Calculations on the reaction Si(OH)3-OAl(OH)2(H2O) + HF2⁻ (aqueous Si–O cleavage, Al silicate cluster model) (1 M etchant, 3 more waters treated explicitly, associative channel) with ωB97M-V/SMD//B3LYP-D4 (remark: this method missed its lab check; includes the metal's uptake of water; the metal may hold too few waters; forms with a further bridge, which can be much lower, were left out) yield an electronic energy of the reactant complex relative to the separated reactants of -113.7 kJ/mol, an electronic energy of the first transition state relative to the separated reactants (Si-F forms) of -68.2 kJ/mol and an electronic energy of the first intermediate relative to the separated reactants (adduct) of -69.5 kJ/mol. Calculations on the aqueous cleavage of the Si-O bond of Si(CF3)(OH)2-OSiH3 (a cluster model of a low-k film or a silane's monolayer) by OH⁻ (3 further explicit waters, etchant at 1 mol/L, associative path) with ωB97M-V/SMD//B3LYP-D4 (remark: this method missed its lab check) yield an electronic energy of the reactant complex relative to the separated reactants of -114.0 kJ/mol, an electronic energy of the first transition state relative to the separated reactants (Si-O forms and 2 H transfers) of -70.9 kJ/mol, an electronic energy of the intermediate relative to the separated reactants (adduct) of -139.0 kJ/mol, an electronic energy of the second transition state relative to the separated reactants (Si-O breaks) of -82.9 kJ/mol and an electronic energy of the product complex relative to the separated reactants of -106.8 kJ/mol. With ωB97M-V/SMD//B3LYP-D4, we obtain for H2F3⁻-mediated Si–O bond scission in the SiO2 model cluster Si(OH)F2-OSi(OH)3 in water (1 M etchant, 3 more waters treated explicitly, associative channel) (remark: this method missed its lab check) an electronic energy of the reactant complex relative to the separated reactants of -77.2 kJ/mol, an electronic energy of the first transition state relative to the separated reactants (Si-F forms) of -59.5 kJ/mol, an electronic energy of the first intermediate relative to the separated reactants (adduct) of -98.3 kJ/mol, an electronic energy of the second transition state relative to the separated reactants (H transfer) of -74.3 kJ/mol, an electronic energy of the second intermediate relative to the separated reactants (adduct) of -93.4 kJ/mol and an electronic energy of the third transition state relative to the separated reactants (Si-F forms and H transfer) of -74.9 kJ/mol. Calculations on the Si–C cleavage reaction Si(OSiH3)(OH)2–CH3 + H2O in aqueous solution (ethylenediamine-assisted, cluster model of low-k OSG) (1 M etchant, 3 more waters treated explicitly, associative channel) with ωB97M-V/SMD//B3LYP-D4 (remark: this method missed its lab check) yield an electronic energy of the reactant complex relative to the separated reactants of -59.9 kJ/mol, an electronic energy of the first transition state relative to the separated reactants (Si-O forms and H transfer) of -0.6 kJ/mol, an electronic energy of the intermediate relative to the separated reactants (adduct) of -25.2 kJ/mol, an electronic energy of the second transition state relative to the separated reactants (Si-C breaks and H transfer) of 85.9 kJ/mol and an electronic energy of the product complex relative to the separated reactants of -141.6 kJ/mol. Calculations on Si–N bond cleavage by aqueous OH⁻ in the silicon nitride cluster model Si(OH)3-NHSiH3 (cluster-continuum, 1 added explicit waters, etchant at 1 M, addition–elimination via an adduct) with ωB97M-V/SMD//B3LYP-D4 (remark: this method missed its lab check; with so few waters the separated reactants lie too high, so the etchant seems too reactive) yield an electronic energy of the reactant complex relative to the separated reactants of -81.2 kJ/mol, an electronic energy of the first transition state relative to the separated reactants (Si-O forms and H transfer) of -34.3 kJ/mol, an electronic energy of the first intermediate relative to the separated reactants (adduct) of -77.9 kJ/mol, an electronic energy of the second transition state relative to the separated reactants (H transfer) of -33.6 kJ/mol, an electronic energy of the second intermediate relative to the separated reactants (adduct) of -45.5 kJ/mol and an electronic energy of the third transition state relative to the separated reactants (Si-N breaks and H transfer) of -39.8 kJ/mol. With ωB97M-V/SMD//B3LYP-D4, we obtain for Si–O bond scission in aqueous Si(OH)3-OSi(OH)2F, a molecular model of SiO2, by H2O with the aid of H3PO4 (1 M etchant, 3 more waters treated explicitly, associative channel) (remark: this method missed its lab check) an electronic energy of the reactant complex relative to the separated reactants of -75.2 kJ/mol, an electronic energy of the first transition state relative to the separated reactants (Si-O forms) of -16.1 kJ/mol, an electronic energy of the intermediate relative to the separated reactants (adduct) of -18.8 kJ/mol, an electronic energy of the second transition state relative to the separated reactants (Si-O breaks and 2 H transfers) of 0.7 kJ/mol and an electronic energy of the product complex relative to the separated reactants of -58.7 kJ/mol. Calculations on the breaking of the Zr-O bond in a cluster model of ZrO2, Zr(OH)3-OZr(OH)3, on reaction with F⁻ in the aqueous phase (explicit solvation by 6 further H2O, 1 mol dm⁻³ etchant, mechanism in which the metal first coordinates the new ligand) with ωB97M-V/SMD//B3LYP-D4 (remark: this method missed its lab check; includes the metal's uptake of water; the metal may hold too few waters; forms with a further bridge, which can be much lower, were left out) yield an electronic energy of the reactant complex relative to the separated reactants of -172.6 kJ/mol, an electronic energy of the first transition state relative to the separated reactants (Zr-F forms) of -143.0 kJ/mol, an electronic energy of the intermediate relative to the separated reactants (with the bond whole and a new group other than water on the metal) of -198.9 kJ/mol, an electronic energy of the second transition state relative to the separated reactants (Zr-O breaks) of -149.4 kJ/mol and an electronic energy of the product complex relative to the separated reactants of -168.8 kJ/mol. With ωB97M-V/SMD//B3LYP-D4, we obtain for the aqueous oxidation of the Si-Si bond of SiH3-SiH3 (a cluster model of silicon) by H2O2 (4 further explicit waters, etchant at 1 mol/L, multistep oxidation) (remark: this method missed its lab check) an electronic energy of the reactant complex relative to the separated reactants of -15.7 kJ/mol, an electronic energy of the first transition state relative to the separated reactants (Si-O forms and 2 H transfers) of 59.0 kJ/mol, an electronic energy of the intermediate relative to the separated reactants (with the bond whole) of 55.1 kJ/mol, an electronic energy of the second transition state relative to the separated reactants (Si-O forms, Si-Si breaks, O-O breaks and H transfer) of 85.4 kJ/mol and an electronic energy of the product complex relative to the separated reactants of -526.0 kJ/mol. Calculations on the aqueous Hf(OH)3-OHf(OH)3 + HF reaction (Hf–O cleavage, HfO2 cluster model) (explicit solvation by 6 further H2O, 1 mol dm⁻³ etchant, mechanism in which the metal first coordinates the new ligand) with ωB97M-V/SMD//B3LYP-D4 (remark: this method missed its lab check; includes the metal's uptake of water; the metal may hold too few waters; forms with a further bridge, which can be much lower, were left out) yield an electronic energy of the reactant complex relative to the separated reactants of -225.9 kJ/mol, an electronic energy of the first transition state relative to the separated reactants (Hf-F forms) of -199.7 kJ/mol, an electronic energy of the intermediate relative to the separated reactants (with the bond whole and a new group other than water on the metal) of -264.7 kJ/mol, an electronic energy of the second transition state relative to the separated reactants (Hf-O breaks) of -206.2 kJ/mol and an electronic energy of the product complex relative to the separated reactants of -232.1 kJ/mol. Calculations on the rupture of the Ti–N linkage of TiF3-NHTi(OH)3, a molecular model of the oxidised titanium nitride surface, by the F⁻ anion in aqueous medium (explicit solvation by 3 further H2O, 1 mol dm⁻³ etchant, mechanism in which the metal first coordinates the new ligand) with ωB97M-V/SMD//B3LYP-D4 (remark: this method missed its lab check; includes the metal's uptake of water; the metal may hold too few waters; forms with a further bridge, which can be much lower, were left out) yield an electronic energy of the reactant complex relative to the separated reactants of -168.3 kJ/mol, an electronic energy of the first transition state relative to the separated reactants (Ti-F forms) of -133.2 kJ/mol, an electronic energy of the intermediate relative to the separated reactants (with the bond whole and a new group other than water on the metal) of -209.8 kJ/mol and an electronic energy of the product complex relative to the separated reactants of -266.9 kJ/mol. Calculations on the aqueous cleavage of the Si-N bond of Si(NHSiH3)F2-NHSiH3 (a cluster model of silicon nitride) by F⁻ with NH4⁺ (3 further explicit waters, etchant at 1 mol/L, its parts already together, associative path) with ωB97M-V/SMD//B3LYP-D4 (remark: this method missed its lab check) yield an electronic energy of the reactant complex relative to the separated reactants of -37.8 kJ/mol, an electronic energy of the first transition state relative to the separated reactants (Si-F forms) of -29.7 kJ/mol, an electronic energy of the first intermediate relative to the separated reactants (adduct) of -83.8 kJ/mol, an electronic energy of the second transition state relative to the separated reactants (H transfer) of -30.0 kJ/mol, an electronic energy of the second intermediate relative to the separated reactants (adduct) of -53.2 kJ/mol and an electronic energy of the third transition state relative to the separated reactants (Si-O forms) of -26.5 kJ/mol. Calculations on the hydrolysis of the Si–C bond of Si(OH)3-CH3 (a low-k organosilicate cluster model) in aqueous solution (6 additional explicit waters, pure water, dissociative mechanism) with ωB97M-V/SMD//B3LYP-D4 (remark: this method missed its lab check) yield an electronic energy of the reactant complex relative to the separated reactants of -50.4 kJ/mol, an electronic energy of the first transition state relative to the separated reactants (Si-C breaks and 3 H transfers) of 146.6 kJ/mol, an electronic energy of the intermediate relative to the separated reactants (with the bond broken and nothing in its place) of 83.8 kJ/mol and an electronic energy of the product complex relative to the separated reactants of -128.6 kJ/mol. With ωB97M-V/SMD//B3LYP-D4, we obtain for the Si(NH2)2(OH)-NHSiH3 + HF reaction in water (Si–N bond breaking, silicon nitride cluster model) (1 M etchant, 2 more waters treated explicitly, associative channel) (remark: this method missed its lab check) an electronic energy of the reactant complex relative to the separated reactants of -65.7 kJ/mol, an electronic energy of the first transition state relative to the separated reactants (Si-O forms) of -45.3 kJ/mol, an electronic energy of the first intermediate relative to the separated reactants (adduct) of -67.6 kJ/mol, an electronic energy of the second transition state relative to the separated reactants (H transfer) of -66.5 kJ/mol, an electronic energy of the second intermediate relative to the separated reactants (adduct) of -77.2 kJ/mol and an electronic energy of the third transition state relative to the separated reactants (H transfer) of -76.2 kJ/mol. Calculations on the breaking of the In-N bond in a cluster model of InN, In(OH)2(H2O)-NHIn(OH)2(H2O), on reaction with F⁻ in the aqueous phase (explicit solvation by 3 further H2O, 1 mol dm⁻³ etchant, mechanism in which the metal first coordinates the new ligand) with ωB97M-V/SMD//B3LYP-D4 (remark: this method missed its lab check; includes the metal's uptake of water; the metal may hold too few waters; forms with a further bridge, which can be much lower, were left out) yield an electronic energy of the reactant complex relative to the separated reactants of -108.9 kJ/mol, an electronic energy of the first transition state relative to the separated reactants (In-F forms) of -83.3 kJ/mol, an electronic energy of the second transition state relative to the separated reactants (In-N breaks) of -49.3 kJ/mol and an electronic energy of the product complex relative to the separated reactants of -110.4 kJ/mol. Calculations on the wet-etch step in which H2O2 cleaves the In-N bond of In(OH)F(H2O)-NHIn(OH)2(H2O), a cluster representing InN, in water without breaking its own O-O bond (explicit solvation by 3 further H2O, 1 mol dm⁻³ etchant, mechanism in which the metal first coordinates the new ligand) with ωB97M-V/SMD//B3LYP-D4 (remark: this method missed its lab check; includes the metal's uptake of water; the metal may hold too few waters; forms with a further bridge, which can be much lower, were left out) yield an electronic energy of the reactant complex relative to the separated reactants of -118.3 kJ/mol, an electronic energy of the first transition state relative to the separated reactants (In-O forms) of -101.4 kJ/mol, an electronic energy of the intermediate relative to the separated reactants (with the bond whole and a new group other than water on the metal) of -110.8 kJ/mol, an electronic energy of the second transition state relative to the separated reactants (In-N breaks and H transfer) of -47.8 kJ/mol and an electronic energy of the product complex relative to the separated reactants of -110.3 kJ/mol. With ωB97M-V/SMD//B3LYP-D4, we obtain for Si-O bond breaking by H2O in the water-solvated Si(GeH3)3-OH cluster model of SiGe (pure water, 3 explicit water molecules added, via the associative pathway) (remark: this method missed its lab check) an electronic energy of the reactant complex relative to the separated reactants of -37.3 kJ/mol, an electronic energy of the intermediate relative to the separated reactants (adduct) of 35.5 kJ/mol, an electronic energy of the second transition state relative to the separated reactants (Si-O breaks and H transfer) of 35.7 kJ/mol and an electronic energy of the product complex relative to the separated reactants of -37.3 kJ/mol. With ωB97M-V/SMD//B3LYP-D4, we obtain for breaking of the aluminum-oxygen (Al-O) bond of the Al2O3 model cluster Al(OH)2(H2O)-OAl(OH)2(H2O) by ethanedioic acid in water (explicit solvation by 3 further H2O, 1 mol dm⁻³ etchant, mechanism in which the metal first coordinates the new ligand) (remark: this method missed its lab check; includes the metal's uptake of water; the metal may hold too few waters; forms with a further bridge, which can be much lower, were left out) an electronic energy of the reactant complex relative to the separated reactants of -137.6 kJ/mol, an electronic energy of the first transition state relative to the separated reactants (Al-O forms) of -101.4 kJ/mol, an electronic energy of the first intermediate relative to the separated reactants (with the bond whole and a new group other than water on the metal) of -150.7 kJ/mol and an electronic energy of the second transition state relative to the separated reactants (Al-O forms) of -132.4 kJ/mol. Calculations on the aqueous cleavage of the Si-C bond of Si(OH)3-CF3 (a cluster model of a low-k film, as made or after a plasma) by acid hydrolysis with H3O⁺ (3 further explicit waters, etchant at 1 mol/L, associative path) with ωB97M-V/SMD//B3LYP-D4 (remark: this method missed its lab check; probably too high, as the hydronium must stay beside the bond) yield an electronic energy of the reactant complex relative to the separated reactants of -41.9 kJ/mol, an electronic energy of the first transition state relative to the separated reactants (Si-O forms and H transfer) of 21.7 kJ/mol, an electronic energy of the intermediate relative to the separated reactants (adduct) of 2.5 kJ/mol, an electronic energy of the second transition state relative to the separated reactants (Si-C breaks and 2 H transfers) of 69.7 kJ/mol and an electronic energy of the product complex relative to the separated reactants of -150.9 kJ/mol. Calculations on the hydrolysis of the Ge-H bond of Ge(SiH3)3-H (a cluster model of SiGe) by water assisted by H3PO4 in aqueous solution (extra explicit H2O: 3, etchant: 1 mol/L, pathway: direct, no adduct) with ωB97M-V/SMD//B3LYP-D4 (remark: this method missed its lab check) yield an electronic energy of the reactant complex relative to the separated reactants of -27.7 kJ/mol, an electronic energy of the transition state relative to the separated reactants (Ge-O forms, Ge-H breaks and H transfer) of 98.4 kJ/mol and an electronic energy of the product complex relative to the separated reactants of 0.1 kJ/mol. With ωB97M-V/SMD//B3LYP-D4, we obtain for the aqueous oxidation of the Si-H bond of SiH(CH3)2-H (a cluster model of hydrogen-rich SiC or SiCO) by peracetic acid (3 additional explicit water molecules, 1 M etchant, single-step oxidation) (remark: this method missed its lab check) an electronic energy of the reactant complex relative to the separated reactants of -25.0 kJ/mol and an electronic energy of the product complex relative to the separated reactants of -471.3 kJ/mol. With ωB97M-V/SMD//B3LYP-D4, we obtain for the oxidative attack of aqueous H2O2, accompanied by the F⁻ ion, on the Si–Ge bond of the SiGe model cluster SiH(GeH3)(OH)-GeH3 (1 mol dm⁻³ preassociated etchant, 3 further water molecules treated explicitly, oxidation in more than one elementary step) (remark: this method missed its lab check) an electronic energy of the reactant complex relative to the separated reactants of -45.3 kJ/mol, an electronic energy of the first transition state relative to the separated reactants (Si-O forms and H transfer) of 5.6 kJ/mol, an electronic energy of the intermediate relative to the separated reactants (adduct) of -4.5 kJ/mol, an electronic energy of the second transition state relative to the separated reactants (Ge-O forms, Si-Ge breaks, O-O breaks and 2 H transfers) of 17.5 kJ/mol and an electronic energy of the product complex relative to the separated reactants of -498.0 kJ/mol. Calculations on oxidation of the Si-Si bond of cluster-model SiGe, SiF3-Si(GeH3)3, by peracetic acid (PAA) in water (3 additional explicit water molecules, 1 M etchant, stepwise oxidation) with ωB97M-V/SMD//B3LYP-D4 (remark: this method missed its lab check) yield an electronic energy of the reactant complex relative to the separated reactants of -34.7 kJ/mol, an electronic energy of the first transition state relative to the separated reactants (Si-O forms and H transfer) of -20.5 kJ/mol, an electronic energy of the intermediate relative to the separated reactants (adduct) of -39.7 kJ/mol, an electronic energy of the second transition state relative to the separated reactants (Si-O forms, Si-Si breaks, O-O breaks and H transfer) of -12.6 kJ/mol and an electronic energy of the product complex relative to the separated reactants of -567.3 kJ/mol. Calculations on Al–O bond cleavage by HCl in the aluminum silicate cluster model Al(OH)2(H2O)-OSi(OH)3 in aqueous solution (3 more waters included explicitly, 1 mol dm⁻³ etchant with its components already associated, metal first takes up the new ligand) with ωB97M-V/SMD//B3LYP-D4 (remark: this method missed its lab check; includes the metal's uptake of water; the metal may hold too few waters; forms with a further bridge, which can be much lower, were left out) yield an electronic energy of the reactant complex relative to the separated reactants of -117.0 kJ/mol. Calculations on Si-C bond rupture in the SiF3-C2H5 model cluster by acid hydrolysis with H3O⁺(aq), representing a pristine or plasma-processed low-k film (1 M etchant, 3 more waters treated explicitly, associative channel) with ωB97M-V/SMD//B3LYP-D4 (remark: this method missed its lab check; probably too high, as the hydronium must stay beside the bond) yield an electronic energy of the reactant complex relative to the separated reactants of -19.8 kJ/mol, an electronic energy of the first transition state relative to the separated reactants (Si-O forms) of -3.5 kJ/mol, an electronic energy of the intermediate relative to the separated reactants (adduct) of -5.9 kJ/mol, an electronic energy of the second transition state relative to the separated reactants (Si-O forms, Si-C breaks and 3 H transfers) of 117.0 kJ/mol and an electronic energy of the product complex relative to the separated reactants of -91.9 kJ/mol. With ωB97M-V/SMD//B3LYP-D4, we obtain for the aqueous-phase reaction in which peroxyacetic acid oxidizes the Ge-Ge bond of the germanium model cluster Ge(OH)2F-GeH3 (3 additional explicit water molecules, 1 M etchant, stepwise oxidation) (remark: this method missed its lab check) an electronic energy of the reactant complex relative to the separated reactants of -45.2 kJ/mol, an electronic energy of the first transition state relative to the separated reactants (Ge-O forms and 2 H transfers) of 7.9 kJ/mol, an electronic energy of the first intermediate relative to the separated reactants (adduct) of -29.3 kJ/mol, an electronic energy of the second transition state relative to the separated reactants (Ge-O forms) of -7.7 kJ/mol, an electronic energy of the second intermediate relative to the separated reactants (adduct) of -20.6 kJ/mol and an electronic energy of the product complex relative to the separated reactants of -413.7 kJ/mol. Calculations on the breaking of the Si-O bond in a cluster model of SiO2, Si(OSiH3)F2-OSiH3, on reaction with F⁻ in the aqueous phase (1 M etchant, 2 more waters treated explicitly, associative channel) with ωB97M-V/SMD//B3LYP-D4 (remark: this method missed its lab check) yield an electronic energy of the reactant complex relative to the separated reactants of -31.4 kJ/mol, an electronic energy of the first intermediate relative to the separated reactants (adduct) of -96.2 kJ/mol, an electronic energy of the second transition state relative to the separated reactants (Si-O forms) of -71.8 kJ/mol, an electronic energy of the second intermediate relative to the separated reactants (adduct) of -82.4 kJ/mol, an electronic energy of the third transition state relative to the separated reactants (2 H transfers) of -35.0 kJ/mol and an electronic energy of the third intermediate relative to the separated reactants (adduct) of -59.6 kJ/mol. With ωB97M-V/SMD//B3LYP-D4, we obtain for the hydrolysis of the Ge-H bond of Ge(GeH3)3-H (a cluster model of germanium) by water assisted by H3PO4 in aqueous solution (extra explicit H2O: 3, etchant: 1 mol/L, pathway: direct, no adduct) (remark: this method missed its lab check) an electronic energy of the reactant complex relative to the separated reactants of -31.9 kJ/mol, an electronic energy of the transition state relative to the separated reactants (Ge-O forms, Ge-H breaks and 3 H transfers) of 101.1 kJ/mol and an electronic energy of the product complex relative to the separated reactants of -10.8 kJ/mol. Calculations on the oxidation of the silicon model compound Si(SiH3)F2–H at the Si–H bond with ClO⁻ in water (3 additional explicit water molecules, 1 M etchant, stepwise oxidation) with ωB97M-V/SMD//B3LYP-D4 (remark: this method missed its lab check) yield an electronic energy of the reactant complex relative to the separated reactants of -35.9 kJ/mol, an electronic energy of the intermediate relative to the separated reactants (adduct) of -85.4 kJ/mol, an electronic energy of the second transition state relative to the separated reactants (H-O forms, Si-H breaks and O-Cl breaks) of -22.8 kJ/mol and an electronic energy of the product complex relative to the separated reactants of -497.7 kJ/mol. Calculations on Si–N bond cleavage by aqueous HF2⁻ in the silicon nitride cluster model SiF3-N(SiH3)2 (no explicit water beyond the model, etchant concentration 1 mol·L⁻¹, associative mechanism) with ωB97M-V/SMD//B3LYP-D4 (remark: this method missed its lab check; with so few waters the separated reactants lie too high, so the etchant seems too reactive) yield an electronic energy of the reactant complex relative to the separated reactants of -7.5 kJ/mol, an electronic energy of the first intermediate relative to the separated reactants (adduct) of -88.0 kJ/mol, an electronic energy of the second transition state relative to the separated reactants (Si-F forms and H transfer) of -34.2 kJ/mol, an electronic energy of the second intermediate relative to the separated reactants (adduct) of -149.2 kJ/mol, an electronic energy of the third transition state relative to the separated reactants (Si-N breaks) of -123.7 kJ/mol and an electronic energy of the product complex relative to the separated reactants of -131.5 kJ/mol. Calculations on the SiH2(SiH3)-SiH3 + HO2⁻ reaction in water (Si–Si bond oxidation, silicon cluster model) (2 additional explicit water molecules, 1 M etchant, stepwise oxidation) with ωB97M-V/SMD//B3LYP-D4 (remark: this method missed its lab check) yield an electronic energy of the reactant complex relative to the separated reactants of -28.3 kJ/mol, an electronic energy of the intermediate relative to the separated reactants (with the bond whole) of -44.4 kJ/mol, an electronic energy of the second transition state relative to the separated reactants (Si-O forms, Si-Si breaks, O-O breaks and H transfer) of -1.7 kJ/mol and an electronic energy of the product complex relative to the separated reactants of -549.7 kJ/mol. With ωB97M-V/SMD//B3LYP-D4, we obtain for the Ge-Ge bond of GeH(GeH3)2-GeH3, a cluster model of Ge, cleaved in water by acid hydrolysis with H3O⁺ (dissociative route in 1 M etchant with 3 extra explicit solvent waters) (remark: this method missed its lab check) an electronic energy of the reactant complex relative to the separated reactants of -27.4 kJ/mol, an electronic energy of the first transition state relative to the separated reactants (Ge-Ge breaks and H transfer) of 144.3 kJ/mol, an electronic energy of the intermediate relative to the separated reactants (with the bond broken and nothing in its place) of 83.9 kJ/mol and an electronic energy of the product complex relative to the separated reactants of -9.4 kJ/mol. Calculations on the aqueous cleavage of the Ge-O bond of Ge(SiH3)3-OH (a cluster model of SiGe) by OH⁻ (3 further explicit waters, etchant at 1 mol/L, associative path) with ωB97M-V/SMD//B3LYP-D4 (remark: this method missed its lab check) yield an electronic energy of the reactant complex relative to the separated reactants of -53.1 kJ/mol, an electronic energy of the first transition state relative to the separated reactants (Ge-O forms and H transfer) of -30.3 kJ/mol, an electronic energy of the intermediate relative to the separated reactants (adduct) of -39.2 kJ/mol, an electronic energy of the second transition state relative to the separated reactants (Ge-O breaks and H transfer) of -30.4 kJ/mol and an electronic energy of the product complex relative to the separated reactants of -53.1 kJ/mol.